| Crystal | Case | Functional | Remark | Result |
|---|---|---|---|---|
| amorphous-like RuO2 layer on Ru(0001) with 3.8 surface OH per nm² (modelling Ru's native oxide) | reaction RuCpEt(CO)2 → Ru(C5H5)(CO)2* + Et* (RuCpEt(CO)2 = dicarbonyl(cyclopentadienyl)(ethyl)ruthenium), 10 Pa gas pressure, 1.57 nm² cell | transition-state theory on rev-vdW-DF2//r²SCAN+rVV10 | this method missed its lab check on sticking probabilities; its electronic state is in doubt; one patch of a glass that a learned potential made; with estimated vibrations | log10 of the rate constant of the reaction from the adsorbed state in s⁻¹ (250 °C) 6.0 |
| W(110) (clean surface) | reaction Hf(NMe2)4 → Hf(NMe2)3* + NMe2* (Hf(NMe2)4 = tetrakis(dimethylamido)hafnium) at a full inhibitor layer of butanethiol (bound by BuSH → C4H9S* + ½ H2; 6.1 per nm²), A = 1.48 nm² per cell | rev-vdW-DF2//r²SCAN+rVV10 | not checked against measurements; from a constrained structure, not a true saddle | transition-state energy (relative to the separated reactants) 8.74 eV; activation barrier (from the adsorbed state) 9.16 eV; shift of the transition-state energy by the inhibitor (inhibited less uninhibited surface, each at its best site) 11.74 eV |
| native oxide of Co metal (wurtzite CoO(0001) model, 5.7 bridging OH groups per nm²) | tetrakis(dimethylamido)hafnium adsorbed on a full inhibitor layer of bis(dimethylamino)dimethylsilane (bound by SiMe2(NMe2)2 + H* → SiC4H12N* + C2H7N; 2.8 per nm²), less one molecule per cell,, A = 1.40 nm² per cell | HSE06-D3(BJ)//r²SCAN+rVV10 | not checked against measurements | molecular adsorption energy (negative if bound) -0.85 eV |
| amorphous HfO2 with 6.7 OH per nm² | reaction [C4H10O3Si]H* + HfCl4 → [C4H10O3Si]HfCl3* + HCl at a full inhibitor layer of butyltrihydroxysilane (bound by Si(nBu)(OH)3 + OH* → SiC4H11O3* + H2O; 4.2 per nm²), less one molecule per cell,, 1.19 nm² cell | r²SCAN+rVV10 | not checked against measurements; one patch of a glass that a learned potential made; the reference layer relaxed to a lower form | reaction energy (from the separated reactants to the separated products) -0.11 eV |
| amorphous MoO3 with 4.1 OH per nm² (a model of molybdenum's native oxide) | reaction Ru(EtCp)2 → C14H17Ru* + H* (by C-H scission; Ru(EtCp)2 = bis(ethylcyclopentadienyl)ruthenium) at a full inhibitor layer of pyridine (bound by pyridine → C5H4N* + H*; 2.0 per nm²), less one molecule per cell,, 1.46 nm² cell | rev-vdW-DF2//r²SCAN+rVV10 | not checked against measurements; an unconfirmed saddle; its electronic state is in doubt; one patch of a glass that a learned potential made | transition-state energy (relative to the separated reactants) 1.42 eV; activation barrier (from the adsorbed state) 2.26 eV; shift of the transition-state energy by the inhibitor (inhibited less uninhibited surface, each at its best site) 1.17 eV |
| Cu(110) (clean surface) | reaction MoO2Cl2 → MoO2Cl* + Cl* at a full inhibitor layer of aniline (bound by aniline → C6H6N* + ½ H2; 3.7 per nm²), less one molecule per cell,, 10 Pa gas pressure, 1.08 nm² cell | transition-state theory on r²SCAN+rVV10 | not checked against measurements; an upper limit; with estimated vibrations | log10 of the net rate per site in s⁻¹, ignoring competing reactions (250 °C) 4.2; log10 of the net rate per site in s⁻¹, ignoring competing reactions (400 °C) 4.2; log10 of the net rate per site in s⁻¹, ignoring competing reactions (550 °C) 4.1 |
| Ru(0001) (clean surface) | HfCl4 adsorbed on a full inhibitor layer of (dimethylamino)dimethyl(octyl)silane (bound by SiMe2(nOct)(NMe2) → SiC12H28N* + ½ H2; 1.9 per nm²), A = 1.57 nm² per cell | transition-state theory on rev-vdW-DF2//r²SCAN+rVV10 | not checked against measurements; it binds more strongly between the inhibitors; the inhibitors move aside, over an unknown barrier; with estimated vibrations | Arrhenius activation energy of molecular desorption (250 °C) 0.39 eV; log10 of the rate constant of molecular desorption in s⁻¹ (150 °C) 11.9; log10 of the rate constant of molecular desorption in s⁻¹ (250 °C) 12.8 |
| distorted cubic TaN(100), bare | reaction MoOCl4 → MoOCl3* + Cl*, A = 1.54 nm² per cell | RPBE//r²SCAN+rVV10 | r2SCAN+rVV10 missed its lab check on barriers; a structure isn't fully relaxed; its electronic state is in doubt; other bonds change too; the ideal slab's distortion is peculiar to this cell | transition-state energy (relative to the separated reactants) -4.37 eV; largest barrier from a minimum on the path itself 0.49 eV |
| a-Si3N4 slab terminated by NH2 (4.3 nm⁻²) and NH (4.3 nm⁻²) | reaction N-H* + HfCl4 → N-HfCl3* + HCl at a full inhibitor layer of (3-aminopropyl)triethoxysilane (bound by APTES → SiC9H22NO3* + H*; 1.7 per nm²), 10 Pa gas pressure, 1.16 nm² cell | transition-state theory on r²SCAN+rVV10 | not checked against measurements; its edge-sharing tetrahedra may be unusually reactive; one patch of a glass that a learned potential made; other bonds change too; the reference layer relaxed to a lower form; the slab has a lower form; with estimated vibrations | log10 of the reverse rate constant in s⁻¹ (250 °C) 9.0; Arrhenius activation energy of desorption of the gaseous product (250 °C) 0.79 eV; log10 of the prefactor of desorption of the gaseous product in s⁻¹ (250 °C) 15.8; log10 of the rate constant of desorption of the gaseous product in s⁻¹ (250 °C) 8.2 |
| clean C54-TiSi2(001) | reaction Ru(EtCp)(dmpd) → Ru(EtCp)* + dmpd* (Ru(EtCp)(dmpd) = (2,4-dimethylpentadienyl)(ethylcyclopentadienyl)ruthenium), 10 Pa gas pressure, 1.57 nm² cell | transition-state theory on rev-vdW-DF2//r²SCAN+rVV10 | this method missed its lab check on sticking probabilities; a higher saddle may lie on the way; its electronic state is in doubt; the adsorbed molecule has a nearly broken bond; the saddle may be that of another motion; the slab has a lower form | log10 of the net rate per site in s⁻¹, ignoring competing reactions (150 °C) 4.2; log10 of the net rate per site in s⁻¹, ignoring competing reactions (250 °C) 4.1; log10 of the net rate per site in s⁻¹, ignoring competing reactions (350 °C) 4.0; log10 of the net rate per site in s⁻¹, ignoring competing reactions (450 °C) 3.8 |
| amorphous WO3 with 4.1 OH per nm² (a model of tungsten's native oxide), carrying the product of Mo(PhEt)2 → Mo(PhEt)* + PhEt | reaction Mo(PhEt)* + H2 → MoH(PhEt)* + H* (with that H on an atom that held the fragment), 10 Pa gas pressure, 1.46 nm² cell | transition-state theory on HSE06-D3(BJ)//r²SCAN+rVV10 | not checked against measurements; a higher saddle may lie on the way; a lower path may exist; a spin crossing wasn't calculated; one patch of a glass that a learned potential made; the path runs on past a lower product; the precursor's own reaction is doubtful; the product can fall back, so it assumes a further step that takes 1 s; with estimated vibrations | log10 of the net rate per site in s⁻¹, ignoring competing reactions (150 °C) -13.8; log10 of the net rate per site in s⁻¹, ignoring competing reactions (250 °C) -13.0; log10 of the net rate per site in s⁻¹, ignoring competing reactions (350 °C) -12.5; log10 of the net rate per site in s⁻¹, ignoring competing reactions (450 °C) -12.1 |
| Si(100)-(2×1), with one OH and one H on each dimer, and every OH on the same side of the row | tricarbonyl(2,3-dimethylbutadiene)ruthenium adsorbed, 1.18 nm² cell | transition-state theory on rev-vdW-DF2//r²SCAN+rVV10 | not checked against measurements | log10 of the rate constant of molecular desorption in s⁻¹ (150 °C) 12.0 |
| hydroxylated monoclinic ZrO2(-111), with 4.5 bridging OH per nm² | tricarbonyl(cycloheptatriene)molybdenum adsorbed, 1.33 nm² cell | r²SCAN+rVV10 | not checked against measurements; a lower, reacted state exists; includes a rearrangement of the surface | molecular adsorption energy (negative if bound) -1.14 eV |
| bare TiN(100) surface | reaction Si2Cl6 → Si(SiCl3)Cl2* + Cl* at a full inhibitor layer of butanethiol (bound by BuSH → C4H9S* + ½ H2; 5.6 per nm²), less one molecule per cell,, 10 Pa gas pressure, 1.78 nm² cell | transition-state theory on r²SCAN+rVV10 | not checked against measurements; a product has no bond to the surface, and might desorb; from a constrained structure, not a true saddle; includes a rearrangement of the surface; other bonds change too; the inhibitors move aside, over an unknown barrier; the reference layer relaxed to a lower form; the top may be a constrained point on the way into the layer; with estimated vibrations | log10 of the reverse rate constant in s⁻¹ (400 °C) 5.5 |
| amorphous SiO2 after drying, with exposed, strained Si and a free OH coverage of 1.4 per nm² | reaction [C2H6N]* + Ru(EtCp)2 → EtCp* + [C2H6N]Ru(EtCp) (Ru(EtCp)2 = bis(ethylcyclopentadienyl)ruthenium) at a full inhibitor layer of (dimethylamino)trimethylsilane (bound by SiMe3(NMe2) → SiC3H9* + C2H6N*; 0.7 per nm²), 10 Pa gas pressure, 1.45 nm² cell | transition-state theory on rev-vdW-DF2//r²SCAN+rVV10 | not checked against measurements; a higher saddle may lie on the way; from a constrained structure, not a true saddle; one patch of a glass that a learned potential made; the slab has a lower form; with estimated vibrations | log10 of the net rate per site in s⁻¹, ignoring competing reactions (150 °C) -44.2; log10 of the net rate per site in s⁻¹, ignoring competing reactions (250 °C) -36.4; log10 of the net rate per site in s⁻¹, ignoring competing reactions (350 °C) -31.0 |
| Mo(110) (clean surface) | reaction Ta(NtBu)(NMe2)3 → Ta(NtBu)(NMe2)2* + NMe2* (Ta(NtBu)(NMe2)3 = (tert-butylimido)tris(dimethylamido)tantalum) at a full inhibitor layer of aniline (bound by aniline → C6H6N* + ½ H2; 2.6 per nm²), A = 1.54 nm² per cell | rev-vdW-DF2//r²SCAN+rVV10 | not checked against measurements; from a constrained structure, not a true saddle | transition-state energy (relative to the separated reactants) 2.91 eV; activation barrier (from the adsorbed state) 3.72 eV; shift of the transition-state energy by the inhibitor (inhibited less uninhibited surface, each at its best site) 6.31 eV |
| amorphous Al2O3 surface bearing 7.2 OH groups per nm² | reaction O-H* + MoO2Cl2 → O-MoO2Cl* + HCl at a full inhibitor layer of octylphosphonic acid (bound by OctPO3H2 → OctPO3H2*; 4.5 per nm²), less one molecule per cell,, 10 Pa gas pressure, 1.11 nm² cell | transition-state theory on rev-vdW-DF2//r²SCAN+rVV10 | not checked against measurements; from a constrained structure, not a true saddle; one patch of a glass that a learned potential made; the reference layer relaxed to a lower form; the slab has a lower form; the top may be a constrained point on the way into the layer; with estimated vibrations | log10 of the rate constant of the reaction from the adsorbed state in s⁻¹ (400 °C) 4.3 |
| Ir(111) (clean surface) | reaction Ru(EtCp)2 → C14H17Ru* + H* (by C-H scission; Ru(EtCp)2 = bis(ethylcyclopentadienyl)ruthenium), A = 1.02 nm² per cell | rev-vdW-DF2//r²SCAN+rVV10 | r2SCAN+rVV10 missed its lab check on barriers; a higher saddle may lie on the way; crowded by its periodic images; the adsorbed molecule has a nearly broken bond | activation barrier (from the adsorbed state) 0.92 eV |
| AlN(0001), with NH2 on three in four of the top Al atoms and NH3 on the rest, carrying the product of N-H* + MoCp2H2 → N-MoH2(C5H5)* + CpH | reaction MoH2(C5H5)* + H2 → MoH3* + CpH, 10 Pa gas pressure, 1.00 nm² cell | transition-state theory on optB88-vdW//r²SCAN+rVV10 | not checked against measurements; a higher saddle may lie on the way; a spin crossing wasn't calculated; the polar slab has an unscreened field; the precursor's own reaction is doubtful | Arrhenius activation energy of the reaction from the adsorbed state (250 °C) 1.33 eV; log10 of the rate constant of the reaction from the adsorbed state in s⁻¹ (250 °C) -2.9; log10 of the reverse rate constant in s⁻¹ (250 °C) 1.4; log10 of the forward rate per site in s⁻¹, ignoring the reverse reaction (250 °C) -10.5 |
| Cu2O(100) with 5.6 bridging OH per nm² (a model of copper's native oxide), carrying the product of O-H* + Ru(EtCp)(NC4H4) → O-Ru(EtCp)* + pyrrole | H2 adsorbed, 1.43 nm² cell | transition-state theory on HSE06-D3(BJ)//r²SCAN+rVV10 | not checked against measurements; the precursor's own reaction is doubtful | Arrhenius activation energy of molecular desorption (250 °C) 0.05 eV; log10 of the rate constant of molecular desorption in s⁻¹ (150 °C) 12.6; log10 of the rate constant of molecular desorption in s⁻¹ (250 °C) 12.7; log10 of the rate constant of molecular desorption in s⁻¹ (350 °C) 12.8; log10 of the rate constant of molecular desorption in s⁻¹ (450 °C) 12.8 |
| Si0.5Ge0.5(100)-(2×1), with one Cl on each dimer atom versus amorphous SiO2 with 4.1 OH per nm² | initial uptake of GeCl4 with no inhibitor, precursor at 10 Pa | transition-state theory on optB88-vdW//r²SCAN+rVV10 (no better than guessing on published processes) | r2SCAN+rVV10 missed its lab check on sticking probabilities; first steps on ideal surfaces, not a film's selectivity; one patch of a glass that a learned potential made; the limits are for a further step that takes 1 s or no time; the reference surface relaxed to a lower form; the slab has a lower form; this approach missed its lab check on selectivity; uptake on Cl-terminated SiGe may be too low; uptake on SiO2 may be too high | lower limit of log10 of the uptake rate on Cl-terminated SiGe over that on SiO2 (400 °C) -14.2; lower limit of log10 of the uptake rate on Cl-terminated SiGe over that on SiO2 (500 °C) -14.0; lower limit of log10 of the uptake rate on Cl-terminated SiGe over that on SiO2 (600 °C) -13.8; upper limit of log10 of the uptake rate on Cl-terminated SiGe over that on SiO2 (400 °C) -12.8; upper limit of log10 of the uptake rate on Cl-terminated SiGe over that on SiO2 (500 °C) -11.0; upper limit of log10 of the uptake rate on Cl-terminated SiGe over that on SiO2 (600 °C) -9.7 |
| bare WC(0001), ending in W | reaction HfCl4 → HfCl3* + Cl* at a full inhibitor layer of (dimethylamino)trimethylsilane (bound by SiMe3(NMe2) → SiC4H12N* + CH3*; 1.1 per nm²), 0.88 nm² cell, gas at 10 Pa | transition-state theory on optB88-vdW//r²SCAN+rVV10 | not checked against measurements; with estimated vibrations | Arrhenius activation energy of the reaction from the adsorbed state (250 °C) 0.16 eV; log10 of the rate constant of the reaction from the adsorbed state in s⁻¹ (250 °C) 11.6; log10 of the reverse rate constant in s⁻¹ (250 °C) 12.7; log10 of the forward rate per site in s⁻¹, ignoring the reverse reaction (250 °C) 4.1 |